Relaxed structures from a DFT study of these cases:
- bulk tetragonal (P4mm) PbZr0.5Ti0.5O3; ordered alloy, stress-free
- bulk hcp Ru; stress-free
- a shorted capacitor of tetragonal (P4mm) PbZr0.5Ti0.5O3 (001) between Ru(0001) electrodes; 11 cation planes thick, ending in PbO, ordered alloy, hcp Ru strained to fit the film, single domain

They can include metastable forms, forms that only their symmetry keeps from distorting, and reference structures, such as a clean host or a free molecule. Many lattices were held, and may come from another functional. Learned potentials proposed many of the starting structures, and made any amorphous part.

A periodic stack of film and electrode (96 O, 36 Pb, 90 Ru, 15 Ti and 15 Zr atoms), relaxed in r2SCAN+rVV10 with its third lattice vector free, with forces of up to 0.21 eV/Å left:
252
Lattice="5.6398 5.6398 0 -5.6398 11.2795 0 -0.6024 3.7611 37.4157" pbc="T T T"
O -1.389 4.208 1.309
O -1.344 7.047 1.432
O 1.352 7.105 1.388
O -4.272 9.827 1.448
O 1.412 9.802 1.431
O -1.37 12.73 1.439
O 1.388 12.707 1.433
O 1.315 1.506 1.496
O 1.267 4.243 1.45
O 4.217 7.191 1.451
O -1.396 9.855 1.599
O -1.343 15.438 1.624
Zr 2.826 5.634 1.788
Ti -0.022 8.482 1.848
Ti -0.016 2.837 1.924
Zr -2.859 11.318 1.894
Zr 2.805 11.293 1.886
Ti 0.03 14.07 1.916
O 0.034 8.428 3.585
O -0.042 2.865 3.653
O 0.061 14.037 3.651
O 2.787 5.676 3.77
O -2.849 11.316 3.814
O 2.818 11.284 3.806
Pb 0.021 5.66 4.242
Pb 2.804 8.444 4.242
Pb -2.828 8.474 4.241
Pb -0.008 11.295 4.241
Pb -2.817 14.123 4.235
Pb -0.018 16.923 4.236
O -1.362 9.83 5.748
O -1.362 15.47 5.734
O -1.362 4.19 5.783
O 1.361 4.19 5.76
O -1.362 7.107 5.762
O 1.361 7.107 5.77
O 4.277 7.107 5.759
O -4.279 9.83 5.758
O 1.361 9.83 5.764
O -4.279 12.747 5.764
O -1.362 12.747 5.759
O 1.361 12.746 5.777
Zr 2.817 5.648 6.132
Zr -2.823 11.288 6.145
Zr 2.817 11.288 6.147
Ti -0.003 2.828 6.175
Ti -0.003 8.468 6.176
Ti -0.003 14.108 6.169
O -0.012 2.828 7.915
O -0.012 8.467 7.912
O -0.012 14.107 7.907
O 2.807 5.647 8.091
O -2.833 11.287 8.102
O 2.807 11.287 8.106
Pb -0.015 5.647 8.54
Pb -2.835 8.467 8.545
Pb 2.805 8.467 8.54
Pb -0.015 11.287 8.545
Pb -2.835 14.107 8.543
Pb -0.015 16.927 8.543
O -1.385 4.188 10.061
O 1.338 4.188 10.058
O -1.385 7.105 10.06
O 1.338 7.105 10.059
O 4.255 7.105 10.057
O -4.301 9.828 10.061
O -1.385 9.828 10.062
O 1.338 9.828 10.061
O -4.301 12.745 10.06
O -1.385 12.745 10.061
O 1.338 12.745 10.06
O -1.385 15.468 10.059
Zr 2.795 5.646 10.432
Zr -2.845 11.286 10.439
Zr 2.795 11.286 10.435
Ti -0.025 2.826 10.47
Ti -0.025 8.466 10.474
Ti -0.025 14.106 10.474
O -0.034 2.826 12.208
O -0.034 8.465 12.211
O -0.034 14.105 12.211
O 2.785 5.645 12.394
O -2.855 11.285 12.4
O 2.785 11.285 12.397
Pb -0.038 5.645 12.837
Pb -2.858 8.465 12.841
Pb 2.782 8.465 12.838
Pb -0.038 11.285 12.844
Pb -2.858 14.105 12.841
Pb -0.038 16.925 12.84
O -1.407 4.186 14.344
O -1.407 7.103 14.341
O 4.233 7.103 14.349
O -4.324 9.826 14.346
O -1.407 9.826 14.343
O -1.407 15.466 14.349
O 1.316 4.186 14.351
O 1.316 7.103 14.372
O 1.316 9.826 14.373
O -4.324 12.743 14.366
O -1.407 12.743 14.377
O 1.316 12.743 14.363
Zr 2.772 5.644 14.729
Zr -2.867 11.284 14.739
Zr 2.772 11.284 14.731
Ti -0.048 2.825 14.761
Ti -0.048 8.464 14.774
Ti -0.048 14.104 14.772
O -0.071 2.839 16.496
O -0.108 8.468 16.51
O -0.025 14.14 16.51
O 2.797 5.621 16.689
O -2.87 11.218 16.702
O 2.825 11.33 16.692
Pb -0.042 5.632 17.119
Pb 2.84 8.454 17.099
Pb -0.019 11.303 17.116
Pb -2.842 14.107 17.108
Pb -0.033 16.871 17.145
Pb -2.833 8.457 17.177
O 1.341 7.119 18.508
O 1.353 9.834 18.537
O -4.31 12.727 18.513
O 1.325 4.18 18.616
O 4.237 7.081 18.639
O -1.406 12.742 18.551
O 1.31 12.723 18.638
O -1.392 4.161 18.677
O -1.377 7.105 18.713
O -1.37 9.842 18.719
O -1.412 15.446 18.714
O 1.321 15.465 18.762
Ti -0.003 2.778 19.019
Zr 2.763 5.642 19.012
Ti 0.034 8.477 19.001
Zr -2.841 11.288 19.021
Zr 2.813 11.267 19.028
Ti -0.038 14.074 19.085
O 0.136 2.636 20.761
O 0.276 8.5 20.758
O -0.222 13.848 20.824
O 2.374 5.918 20.94
O -2.988 11.813 20.947
O 2.523 11.268 20.985
Pb 0.201 11.391 21.412
Pb -2.594 14.084 21.444
Pb 2.59 8.249 21.462
Pb 0.319 17.229 21.549
Pb 0.084 5.37 21.582
Pb -2.193 8.012 21.735
Ru -0.974 6.932 24.123
Ru 2.746 10.726 24.141
Ru -2.501 12.203 24.146
Ru -0.597 14.083 24.148
Ru -0.217 4.285 24.175
Ru 1.645 6.201 24.152
Ru 3.531 8.071 24.172
Ru 0.877 8.828 24.152
Ru -1.742 9.6 24.176
Ru 0.147 11.447 24.19
Ru -5.122 12.955 24.159
Ru 1.971 13.344 24.18
Ru -3.263 14.85 24.163
Ru 1.263 15.969 24.173
Ru -1.371 16.713 24.162
Ru 1.28 4.676 26.222
Ru -1.346 5.417 26.211
Ru 3.167 6.551 26.217
Ru 0.542 7.295 26.212
Ru -2.098 8.05 26.208
Ru 5.044 8.43 26.246
Ru 2.408 9.186 26.192
Ru -0.224 9.921 26.24
Ru -2.853 10.683 26.225
Ru 1.661 11.814 26.229
Ru -0.979 12.566 26.21
Ru -3.603 13.311 26.21
Ru 0.902 14.442 26.229
Ru -1.718 15.19 26.206
Ru 0.151 17.079 26.202
Ru -0.231 4.31 28.339
Ru 1.657 6.185 28.333
Ru -0.979 6.937 28.318
Ru 3.527 8.067 28.323
Ru 0.909 8.809 28.337
Ru -1.738 9.559 28.34
Ru 2.787 10.69 28.333
Ru 0.149 11.447 28.337
Ru -2.484 12.197 28.329
Ru -5.112 12.947 28.333
Ru 2.037 13.332 28.338
Ru -0.605 14.08 28.332
Ru -3.232 14.828 28.319
Ru 1.281 15.954 28.33
Ru -1.357 16.712 28.332
Ru -1.347 5.422 30.48
Ru 0.539 7.304 30.48
Ru -2.091 8.046 30.484
Ru 2.41 9.187 30.488
Ru -0.204 9.928 30.48
Ru -2.847 10.694 30.491
Ru 1.666 11.805 30.479
Ru -0.966 12.561 30.463
Ru -3.586 13.306 30.472
Ru 0.905 14.44 30.49
Ru -1.709 15.183 30.472
Ru -4.346 15.949 30.451
Ru 0.169 17.066 30.47
Ru -2.475 17.836 30.473
Ru -0.594 19.713 30.476
Ru -3.234 14.839 32.546
Ru -0.224 4.323 32.605
Ru 1.642 6.186 32.606
Ru -0.962 6.924 32.587
Ru 3.508 8.092 32.583
Ru 0.931 8.796 32.64
Ru -1.729 9.565 32.599
Ru 2.804 10.672 32.64
Ru 0.138 11.465 32.603
Ru -2.458 12.195 32.639
Ru -5.093 12.935 32.566
Ru 2.037 13.33 32.6
Ru -0.595 14.058 32.641
Ru 1.279 15.96 32.603
Ru -1.335 16.697 32.57
Ru -0.18 9.953 34.617
Ru 1.648 11.784 34.618
Ru -3.604 13.381 34.622
Ru -1.78 15.209 34.621
Ru 0.099 17.148 34.627
Ru -2.405 17.841 34.597
Ru -0.598 19.646 34.594
Ru -1.322 5.415 34.667
Ru 0.549 7.284 34.672
Ru -2.145 8.108 34.725
Ru -2.854 10.608 34.651
Ru 0.994 14.453 34.652
Ru -4.299 15.898 34.653
Ru 2.386 9.217 34.798
Ru -0.938 12.54 34.75
O -0.958 6.921 36.028
O -3.257 9.224 36.249
O -3.242 14.842 36.163
O -0.931 18.185 36.153
O -0.913 12.525 36.773
O 2.426 9.188 36.944
Pb 2.226 6.72 37.311
Pb 4.897 9.39 37.306
Pb -3.281 12.235 37.275
Pb -0.62 14.896 37.273
Pb -0.584 9.447 37.352
Pb 2.173 12.201 37.352
